{"formula": "splitting of the germanium model compound Ge(GeH₃)₂(OH)-GeH₃ at the Ge-Ge bond by the NH₂O⁻ anion in water", "case": "associative attack at 1 molar etchant, with 3 more water molecules included explicitly", "xc": "r²SCAN-D4/SMD//B3LYP-D4", "remark": "this method missed its lab check; no saddle was found, so a constrained structure stands in for it", "Gibbs free energy ΔG at 25 °C of the second transition state, in which the Ge–Ge bond breaks, referenced to infinitely separated reactants [kJ mol⁻¹]": 65.3}
{"formula": "AlN(10-10), with one OH on each top Al and one H on each top N", "case": "band of the antisymmetric C-H stretch of CH3 bonded to N (the lower in wavenumber of 2 such; 5 modes per cell) at the reacting site after the step O-H* + Hf(NMe2)4 → O-Hf(NMe2)3* + HNMe2, 0.9 nm² cell", "xc": "rev-vdW-DF2", "remark": "not checked against measurements; the product may have lower forms", "IR intensity per cell from the dynamic dipole normal to the surface [km/mol]": 87}
{"formula": "substitutional N on the O site in amorphous Ga-Zn-O (Ga:Zn = 1:2)", "case": "on O site, pre-defect bond distances to Ga/Zn/Zn = 1.77/1.90/1.96 Å", "xc": "HSE06 (relaxed in HSE06)", "remark": "a learned potential made the glass; not checked against measurements, and a related check on crystals missed; the RPA puts such levels lower in energy; one site in one model", "E_CBM - E(1+/1-) [eV]": 0.86}
{"formula": "Mg on Ga's site with added H near the interface of Al2O3 on GaN(0001)", "case": "6.2 Å into the GaN from interface 1, the Ga face, (0001), of GaN against Al2O3", "xc": "HISS", "remark": "one site in one model; not checked against measurements", "energy of reaction for passivation, with the atomic chemical potential fixed by H₂ molecules and E_F at the centre of the GaN band gap (negative if energy is released) [eV]": -0.08}
{"formula": "alpha-alumina", "case": "F_O–Cl_O, charge +1, spin 1/2, about C1 symmetry, nucleus: O with 4 Al at 1.77 to 2.20 Å, 2.2 Å from the atom with the most spin", "xc": "r²SCAN on HSE06 geometries", "remark": "this charge is never the stable one", "oxygen-17 quadrupole coupling constant (QCC) [MHz]": -2.32, "net unpaired spin inside the atomic Voronoi polyhedron [electrons]": 0.102}
{"formula": "adsorbate-free Ag(111) surface", "case": "ordered monolayer of the sulfonic acid C10H5F17O3S (R-SO3H → RSO3* + ½ H2, R = 1H,1H,2H,2H-perfluorodecyl), coverage 2.78 molecules nm⁻², 1 per surface cell", "xc": "optB88-vdW on rev-vdW-DF2 geometries", "remark": "not checked against measurements; noisy by about 0.05 eV", "bare-substrate work function [eV]": 4.79}
{"formula": "tetragonal niobium trialuminide (NbAl₃)", "sg": "I4/mmm", "case": "D0₂₂, uniaxial deformation normal to (100) with the transverse lattice clamped", "xc": "DFT-r2SCAN", "remark": "not checked against measurements; in r2SCAN an instability sets in before the peak", "ideal strength with lateral strains fixed at zero (first peak in true stress) [GPa]": 32.1, "critical engineering strain ε_c at peak tensile stress [%]": 24, "theoretical strength as a fraction of the constrained modulus": 0.121}
{"formula": "cubic ruthenium (Ru)", "sg": "Fm3̄m", "case": "sheared along [112̄] on the (111) plane with hydrostatic pressure held at 8 GPa, remaining stresses relaxed, stress and strain referenced to the hydrostatically compressed crystal", "xc": "DFT-r2SCAN", "remark": "past the first instability in r2SCAN", "τ_true at shear strain γ = 10.5% [GPa]": 16.6, "τ_true at shear strain γ = 14% [GPa]": 21.1, "τ_true at shear strain γ = 17.5% [GPa]": 24.2, "τ_true at shear strain γ = 21% [GPa]": 25.4, "τ_true at shear strain γ = 24.5% [GPa]": 24.6}
{"formula": "amorphous indium-gallium oxide (1:5 In:Ga)", "case": "O atom (neighbours Ga at 1.84 Å (which has 4 O), Ga at 1.85 Å (5 O), In at 2.24 Å (5 O)), quenched structure 3, no defects, broadening of 1 eV, energy axis shifted so the ZnO peak matches experiment", "xc": "r²SCAN with a full core hole", "remark": "not checked against measurements; a learned potential made the glass", "maximum cross-section σ_max of the 1st of 5 O K-edge absorption peaks [Mb]": 0.96, "cross section at the 2nd of 5 maxima in the O K-edge NEXAFS [Mb]": 1.02, "O K-edge absorption cross section at the 3rd of 5 peaks [Mb]": 0.75, "cross section at the 4th of 5 maxima in the O K-edge XANES [Mb]": 0.57, "cross section at the 5th of 5 maxima in the O K-edge XANES [Mb]": 0.43}
{"formula": "single adatom of V on a one-layer-thick MoTe₂ sheet", "xc": "HSE06//r²SCAN+rVV10", "remark": "the same calculation in r2SCAN+rVV10 missed its lab check on barriers", "E_d (hopping, easiest direction) [eV]": 0.297}
{"formula": "alpha-quartz silica", "case": "Cuᵢ–Ga_Si, charge state +1, total spin 1/2, approximate point group C1", "xc": "r²SCAN on HSE06 geometries", "spin population summed over all Cu atoms [electrons]": 0.69, "spin population summed over all Ga atoms [electrons]": 0.00, "spin population summed over all O atoms [electrons]": 0.31, "spin population summed over all Si atoms [electrons]": 0.01}
{"formula": "Ge vacancy near the HfO₂/Ge(001) interface", "case": "d = 7.5 Å into Ge, interface 1, upper Ge (001)/HfO₂, 4 Ge neighbours bonded to the site, E_F = VBM(Ge), referenced to Ge", "xc": "DFT-r2SCAN", "remark": "one site in one model; not checked against measurements", "formation energy for a defect charge of -3 [eV]": 3.39}
{"formula": "bare Si(111), with adatoms and rest atoms (2×2)", "case": "surface Si atom (bonded to 3 Si, and to C of the adsorbate; 0.1 Å above the adsorbate-free surface's top heavy atom) beside reacted CO (inserted into a surface Si-Si bond), coverage 0.65 per nm²", "xc": "r²SCAN ΔSCF on r²SCAN+rVV10 geometries", "remark": "the real surface's full reconstruction is left out; other products may be lower", "Si 2p3/2 core ionization energy (relative to the vacuum level of the surface with no adsorbate, calibrated using one experimental peak) [eV]": 104.55, "E_B(Si 2p3/2) − E_B(substrate Si 2p3/2) [eV]": 0.48, "Si 2p3/2 BE shift from the substrate line (initial-state part only) [eV]": 0.68, "final-state (screening) contribution to the Si 2p3/2 binding energy shift from the substrate line [eV]": -0.20}
{"formula": "bare iridium (111) substrate", "case": "band of the antisymmetric Ir-O stretch of O bonded to three Ir (2 modes per cell) at the reacting site after the step RuO4 → RuO3* + O*, simulation cell of 1.0 nm²", "xc": "rev-vdW-DF2", "remark": "the product may have lower forms", "mean internuclear distance r of the bonds taking part in the stretch [Å]": 2.059}
{"formula": "gaseous Ir(thd)3", "case": "from the crystal with space group C2/c, 4 formula units per primitive cell, hypothetical packing copied from the Sc analogue, an ordered model of a disordered crystal", "xc": "rev-vdW-DF2", "molecular dipole moment [D]": 0.01, "d_avg(Ir–O) [Å]": 2.009}
{"formula": "HZO (HfZrO₄)", "sg": "Pc", "case": "W_Hf–Sr_Hf, ordered alloy, lowest-energy configuration for each charge state", "xc": "DFT-HSE06", "remark": "the supercell may bias an open shell's anisotropy; not checked against measurements", "linear strain dependence of the formation energy under in-plane biaxial tension on (001), defect charge -1, Fermi level pinned at the valence band edge [meV/%]": -154, "first derivative of the defect formation energy with respect to tensile strain, [100] uniaxial stress, q = -1, Fermi level pinned at the top of the valence band [meV/%]": -20}
{"formula": "amorphous In-Ga-Zn oxide (In:Ga:Zn = 1:4:1)", "case": "Ga atom (bonded to 5 O at 1.87 to 2.10 Å), defect-free, quenched sample 5", "xc": "r²SCAN with semicore states", "remark": "such values missed their lab check; a learned potential made the glass", "⁷¹Ga C_Q [MHz]": 16.8}
{"formula": "half-monolayer (2×1) phase of O in triply coordinated sites on W(110)", "case": "In atom (in C2H6In; bonded to 2 C, and to 3 W of the surface) of the adsorbed product of the step InMe3 → InMe2* + Me*, adsorbed at a surface density of 0.88 × 10¹⁴ per cm²", "xc": "RPBE ΔSCF on r²SCAN+rVV10 geometries", "remark": "its lab check passed, but had no case like this; its calibration, in a metal, may not carry over; the product may have lower forms", "In 3d5/2 BE (vs. E_F, one-point calibration to experiment) [eV]": 444.04}
{"formula": "free-standing (111) slab of polar orthorhombic (Pca21) HfO₂ with 2 cation layers", "case": "[001] polar axis, 1×2 in-plane cell, O²⁻ excess on the positive side and deficit on the negative side of 1 each per 90 Å² cell, sides defined by the as-cut polarization", "xc": "r²SCAN+rVV10", "remark": "not checked against measurements; the film left that phase as it relaxed, and what it became depends on the search", "surface excess energy per unit area relative to the parent crystal, averaged over both sides [J m-2]": 1.453, "energy difference E − E_m (m: bulk monoclinic P21/c phase) [meV per cation]": 1063.5, "formation energy per surface charge pair, referenced to the bare film (negative values are favorable) [eV]": -1.682, "electron potential energy in vacuum outside the positive polar surface minus that outside the negative one [eV]": 0.03}
{"formula": "a-In-Sn-O (In:Sn = 5:1) containing an H_i defect", "case": "average over sites", "xc": "DD-PBE0", "remark": "a learned potential made the glass; not checked against measurements; some of its traps are shallow in r2SCAN, and may ionise in a larger cell", "E(OH beside 2 trapped e⁻) − E(hydride) at charge -1 [eV]": -0.58}
{"formula": "β-Si₃N₄(0001) with a density of 6.0 nm⁻² Cl and 6.0 nm⁻² NH", "case": "recoil ejection of SiCl from the surface, simulated at 0 K in a 1.50 nm² cell, one trajectory: SiCl (3 Si-N bonds to the surface, Si 1.80 Å below the highest atom) kicked as a whole along the outward normal with 33.22 eV, the departing fragment being the kicked atoms plus any ligands held on them, less any that have broken away", "xc": "r²SCAN molecular dynamics", "normal-component kinetic energy of the leaving fragment at 5.39 fs [eV]": 30.80, "normal-component kinetic energy of the leaving fragment at 10.87 fs [eV]": 26.44, "normal-component kinetic energy of the leaving fragment at 16.49 fs [eV]": 22.51, "normal-component kinetic energy of the leaving fragment at 23.2 fs [eV]": 19.49, "normal-component kinetic energy of the leaving fragment at 29.08 fs [eV]": 17.99, "normal-component kinetic energy of the leaving fragment at 36.12 fs [eV]": 16.55}
{"formula": "a-InGaZnO₄", "case": "reaction Ga-O + NH3 → Ga-NH2 + H-O of one molecule with one Ga-O bond, local geometry of one site picked for a low-energy final state: 1.85 Å bond from the attacked Ga (5 O ligands) to the leaving O (bound to 1 Ga and 2 In, angles to the bond 97° and 150°)", "xc": "r²SCAN on r²SCAN+rVV10 geometries", "remark": "barely checked against measurements; a learned potential made the glass; other bonds change too; probably about 0.2 eV too low, to judge by coupled cluster on molecules; the search is unsure in glasses with a metal; includes the molecule's move from another atom, where it may react more easily; the attacked bond doesn't fully break", "E_a (from the molecule's lowest state next to the bond) [eV]": 1.51}
{"formula": "amorphous In-Ga-Zn oxide (In:Ga:Zn = 3:2:1)", "case": "Ga atom (bonded to 4 O; 3.76 Å from the defect) at interstitial H (charge -1; as a hydroxyl; nearest metals Ga at 2.5 Å, In at 2.6 Å, Zn at 2.6 Å, Zn at 3.0 Å and In at 3.1 Å)", "xc": "DFT-r2SCAN", "remark": "not checked against measurements; a learned potential made the glass; it may ionize in a larger cell; metals trap two of the electrons, and in HSE06 such forms are almost never as stable as charge +1; includes a lasting rearrangement of the glass; without the cell's charged background, about 0.2 eV higher per unit of positive charge; with the core hole its sign may differ", "initial-state Ga 1s core-level binding energy shift relative to the Ga average in the defect-free film [eV]": -0.03, "Ga 1s binding energy shift without final-state effects, relative to the same atom in the absence of the defect [eV]": 0.04}
{"formula": "WS₂ monolayer", "case": "one impact of a neutral 25 eV Ar atom, incidence angle 0°, b = 1.08 Å from the topmost S and b = 1.12 Å from W 1.6 Å below the top, T_slab = 0 K, depth below the uppermost host atom, negative above", "xc": "r²SCAN molecular dynamics", "remark": "one trajectory, not a mean", "potential energy gain after 1.2 fs [eV]": -0.02, "potential energy gain after 7.1 fs [eV]": 0.08, "potential energy gain after 13 fs [eV]": 0.93, "potential energy gain after 19.2 fs [eV]": 4.57, "potential energy gain after 26.5 fs [eV]": 10.82, "potential energy gain after 39.2 fs [eV]": 18.09}